DFT results

Calculations on C17H17ClN2O [P-1, no. 2] with r2SCAN+rVV10 yield a m*_DOS (electrons) of 6.9 mₑ, a CB effective density of states at 300 K of 4.5e+20 cm^-3, a CB1–CB2 separation of 0.00 eV, a hole mass of 12 mₑ, an effective hole mass for density of states calculations of 7.5 mₑ and a N_V (300 K) of 5.1e+20 cm^-3.
With r2SCAN+rVV10, we obtain for ordered SrTe0.8Se0.2 [I4/mmm, no. 139] a Pugh's ductility index (B/G) of 1.56, a longitudinal wave speed c_L of 3.84 km/s, a shear wave velocity of 2.26 km/s, an average sound speed v_avg of 2.51 km/s, a Debye temperature of 226 K and a minimum lattice thermal conductivity of 0.43 W/(m·K).
With r2SCAN+rVV10, we obtain for NbVW2S8 [Pmm2, no. 25] a mean atomic volume of 18.3 Å^3/atom.
With r2SCAN+rVV10, we obtain for C8H8Ag2N6O7S [Cc, no. 9] an electron effective mass m_e* at 7° to [101] of 9.2 mₑ, an effective electron mass in the b direction of 12 mₑ and an effective mass of electrons in the [10−1] direction of 14 mₑ.
Calculations on AgBS4O14 [P21/c] with r²SCAN yield a number of electrons in occupied 2p states per O atom of 4.6 and an O 2p-band center vs. VBM (occupied states) of -4.16 eV.
With r²SCAN, we obtain for DyNiSn [Pnma, no. 62] a number of electrons in occupied 5p states per Sn atom of 3.1 and a tin 5p band centre (filled states only, Fermi level at zero) of -2.70 eV.
Calculations on dizirconium carbide (Zr2C) [Pnma, no. 62] with r²SCAN yield an average interband ε₂ between 800 and 2500 nm of 30.
With r2SCAN+rVV10, we obtain for PbC2O4·2H2O [Pnma, no. 62] a bandgap pressure coefficient α_P of -120 meV/GPa, a theoretical bandgap volume deformation potential α_V of 3.72 eV, a theoretical a_V (lowest direct gap) of 3.12 eV and a bulk modulus −V(∂P/∂V) of 31.1 GPa.
With r²SCAN, we obtain for Ca2Ni4Ga3Sn [P-4m2, no. 115] an abs. cross section per particle volume (small sphere in water, 400–700 nm) of 26 μm²/μm³ and an abs. cross section per particle volume (small sphere in water, 700–1350 nm) of 4.9 μm²/μm³.
Calculations on Ce2Th3O9 [I-4m2] with r2SCAN+U yield a valence-band separation E_v1 − E_v2 within the VBM spin channel of 0.12 eV and an energy offset to the valence-band maximum of the other spin channel of 2.74 eV.
Calculations on C7H4AgBrO3 [P21/c, no. 14] with r2SCAN+rVV10 yield a hole effective mass along the b axis of 3.6 mₑ and a m* of holes at 2° from the a-axis of 5.5 mₑ.
Calculations on Pt2Zn3In2 [P63/mmc, no. 194] with r²SCAN yield a mean atoms-in-molecules (AIM) charge on Pt of -1.30 e, a mean atoms-in-molecules (AIM) charge on Zn of 0.39 e and a mean atoms-in-molecules (AIM) charge on In of 0.72 e.